DFT results

Within Stillinger-Weber (force field), Zn6Te2S3Se (Pmm2) is found to have a bulk modulus of 88 GPa.